DFT results

Compound, Space group, Method, Result
Sc2Rh4InGa, P4/mmm, r²SCAN, electron–phonon coupling constant λ 0.07; percentage of the electron-phonon coupling constant λ from the three lowest branches 19 %; Tc 0.00 K; superconducting critical temperature Tc (anisotropic calculation) 0.00 K; Sommerfeld constant γ including the electron-phonon factor (1 + λ) 2.9 mJ/(K² mol of formula units); DOS at EF summed over both spin channels 0.14 per eV per atom
DyIr2Si2, I4/mmm, r²SCAN, electron–phonon coupling constant λ 0.35; percentage of the electron-phonon coupling constant λ from the three lowest branches 30 %; superconducting Tc without 4f moments 0.11 K; SC transition temperature including gap anisotropy in the absence of 4f moments 0.15 K; superconducting transition temperature from the McMillan equation without 4f moments 0.12 K; superconducting Tc^AD with 4f magnetism ignored 0.13 K